Computed values

[binary-encounter-Bethe (BEB) theory on Hartree-Fock orbitals with an ωB97M-V threshold] gaseous CH2tBu, name: neopentyl radical: peak total electron-impact ionization cross section = 13.3 Å²
[r2SCAN+rVV10] 2×1 reconstruction of the clean Si(001) surface, reaction SiH4(g) → SiH3* + H* (dissociative adsorption; SiH3 goes to the P atom and H to the Si atom) at the two atoms of one dimer (bare Si and bare P), 2.36 nm² cell: length of the new Si-P bond in the product = 2.26 Å, length of the new H-Si bond in the product = 1.49 Å